Simulation summary

* Ti2CoPt9 (space group P4/mmm): DFT (r2SCAN) Co quadrupolar coupling magnitude 28.7 MHz, highest-frequency Co NQR line 5.73 MHz